DFT results

When a free-standing 1.75 nm thick (100) film of W [Im-3m] (11 atomic layers, 300 K, current along [011]) is calculated with RPBE on rescaled r2SCAN geometries (remark: not checked against measurements), the ballistic conductance per width is 15.3 G₀/nm, the ballistic conductance per cross-sectional area is 0.672 ×10¹⁵ S/m², the ratio to the bulk's ballistic conductance per area is 0.821 and the ratio to the bulk's conductivity (at the same constant relaxation time) is 0.386.
When (1-ethyl-1,4-cyclohexadiene)(ethylbenzene)ruthenium adsorbed on a full inhibitor layer of ethanol (bound by EtOH → C2H5O* + ½ H2; 5.7 per nm²), less one molecule per cell, on clean (0001) facet of Ru (A = 1.57 nm², P = 10 Pa) is calculated with transition-state theory on optB88-vdW//r2SCAN+rVV10 (remark: not checked against measurements; the inhibitors move aside, over an unknown barrier; with estimated vibrations), the log10 of the equilibrium fractional coverage by the intact molecule, ignoring reactions (250 °C) is -7.7.
We ran optB88-vdW//r2SCAN+rVV10 on bis(ethylcyclopentadienyl)ruthenium adsorbed on a full inhibitor layer of hexafluoroacetylacetone (enol) (bound by Hhfac → C5HO2F6* + ½ H2; 2.8 per nm²), less one molecule per cell, on bare TiN(100) (1.78 nm² cell) (remark: not checked against measurements; its electronic state is in doubt) and found that its molecular adsorption energy (negative if bound) is -0.84 eV.
When the band of the bend of CH bonded to three Si (4 modes per cell) at the reacting site before the step H* + H* → H2(g) (at two neighbouring atoms of a step's edge (C-H and C-H); with very narrow terraces) on bilayer-stepped, H-terminated 4H-SiC(0001) (cell area 2.6 nm²) is calculated with GGA-PBEsol (remark: not checked against measurements; rough, from few k-points), the infrared intensity (per cell, summed over both in-plane directions) is 480 km/mol.
We ran HSE06 (partly with r2SCAN force constants) + T-matrix on Ga on Al's site in alpha-Al2O3 [R-3c] (neutral) (remark: not checked against measurements) and found that its resonant phonon-scattering frequency is 5.7 THz.
We ran HSE06 hybrid DFT on interstitial H in α-quartz GeO2 [P3121] (charge 0, spin 1/2, about C1 symmetry, nucleus: O with 2 Ge at 1.74 to 1.76 Å, 3.17 Å from the atom with the most spin) (remark: this charge is never the stable one) and found that its principal ¹⁷O hyperfine value (smallest in size) is -19.3 MHz, its principal ¹⁷O hyperfine value (middle in size) is -19.6 MHz, its principal ¹⁷O hyperfine value (largest in size) is -22.5 MHz and its core-polarization part of the isotropic ¹⁷O hyperfine coupling is 0.04 MHz.
We ran ωB97X-D3(BJ) on gaseous RuCp(allyl) (name: (allyl)(cyclopentadienyl)ruthenium) and found that its shortest Ru-C distance (center to ligand) is 2.093 Å, its longest Ru-C distance (center to ligand) is 2.200 Å and its Cp-Ru-allyl angle is 150 degrees.
When a free pair of neutral scandium and silver atoms (lowest electronic state found, positive when Ag carries the partial positive charge) is calculated with scalar-relativistic r2SCAN, the dipole moment (0.25 Å apart) is 0.85 D, the dipole moment (0.3 Å apart) is -1.19 D, the dipole moment (0.35 Å apart) is -2.41 D, the dipole moment (0.4 Å apart) is -4.15 D, the dipole moment (0.45 Å apart) is -4.96 D and the dipole moment (0.5 Å apart) is -3.35 D.
When rutile-type TiO2 ((101) film at -1% biaxial strain, space group P21/c, the ideal rutile cell's axes) is calculated with r2SCAN+rVV10 (remark: this method missed its lab check; r2SCAN+rVV10 missed a lab check of how strain shifts anatase's soft mode; undoped rutile TiO2 comes out much too soft), the soft-mode frequency along a is 116 cm-1, the soft-mode frequency along b is 134 cm-1, the soft-mode frequency along c is 116 cm-1, the soft-mode share of the ionic permittivity along a is 0.60, the soft-mode share of the ionic permittivity along b is 0.92 and the soft-mode share of the ionic permittivity along c is 0.59.
We ran r2SCAN+rVV10 on wurtzite GaN alloyed with Mg and Si at 8.33% and 8.33% of the cation sites, respectively (stress-free, Ga40Mg4Si4N48 SQS supercell, one configuration, monodomain) (remark: not checked against measurements) and found that its piezoelectric constant e33 is 0.81 C/m², its piezoelectric constant e31 is -0.45 C/m², its piezoelectric constant e15 is -0.31 C/m² and its piezoelectric constant e31,f of a clamped film is -0.66 C/m².
We ran CCSD(T)//PBE0-D3(BJ) on the gas-phase reaction GeMe3(OiPr) → GeMe3(OH) + propene (remark: not checked against measurements) and found that its activation enthalpy at 298 K (one step) is 262.3 kJ/mol.
When As substituting for Si at the Σ3 (112)[1-10] symmetric tilt grain boundary in fluorite CoSi2 (one solute atom per 1.04 nm²) is calculated with RPBE (remark: not checked against measurements; the fracture surfaces are metastable), the Rice-Wang change in the work of separation per solute atom (negative if embrittling) (solute at its most stable site on either fracture surface) is -1.19 eV.
When one CO2 molecule in Si27C18O45H54 supercell representing low-k OSG (SiCOH) with 2 terminal methyls per 3 Si (lowest-energy interstitial site of one cell, centre 2.54 Å from the nearest pristine host atom, shortest contact with the host O···H 2.63 Å, static configuration) is calculated with r2SCAN+rVV10 (remark: the glass is a bond-switching model), the harmonic wavenumber of the guest with the glass held still (7th highest mode) is 80 cm-1, the harmonic wavenumber of the guest with the glass held still (8th highest mode) is 60 cm-1 and the harmonic wavenumber of the guest with the glass held still (9th highest mode) is 40 cm-1.
We ran HSE06 on r2SCAN geometries on an O atom (bonded to 2 In and 1 Ga; 3.47 Å from the defect) at an O vacancy (charge +2; the missing O was bonded to 2 In and 1 Ga; nearest metals Ga at 1.7 Å, In at 2.5 Å, In at 2.7 Å, Zn at 3.1 Å and In at 3.4 Å) in InGaZnO4 in a low-density amorphous state at 4.75 g/cm³ (remark: such values missed their lab check; a learned potential made the glass) and found that its quadrupole coupling C_Q of ¹⁷O is 4.21 MHz.
When the gas-phase ligand exchange RhCp(CO)2 + Al(CH3)3 → Rh(CH3)(CO)2 + Al(CH3)2Cp is calculated with transition-state theory with Eckart tunneling on PBE0-D3(BJ)//ωB97X-D3(BJ) (remark: not checked against measurements; in ωB97M-V at 300 °C it's limited by the products' separation, so only an upper bound; part of the path wasn't followed, so the barrier may be higher), the log10 of the rate constant in cm³ molecule⁻¹ s⁻¹ (100 °C, high-pressure limit) is -29.0, the log10 of the rate constant in cm³ molecule⁻¹ s⁻¹ (200 °C, high-pressure limit) is -24.6, the log10 of the rate constant in cm³ molecule⁻¹ s⁻¹ (300 °C, high-pressure limit) is -21.8 and the log10 of the rate constant in cm³ molecule⁻¹ s⁻¹ (400 °C, high-pressure limit) is -20.2.
We ran HSE06 hybrid DFT on Ti2Rh [I4/mmm] (structure optimized with r2SCAN) and found that its ballistic conductance per area (across the (001) plane) is 0.367 ×10¹⁵ S/m², its ballistic conductance per area (across the (100) plane) is 0.570 ×10¹⁵ S/m², its ballistic conductance per area (across the (110) plane) is 0.493 ×10¹⁵ S/m², its ballistic conductance per area (across the (101) plane) is 0.549 ×10¹⁵ S/m² and its ballistic conductance per area (across the (111) plane) is 0.495 ×10¹⁵ S/m².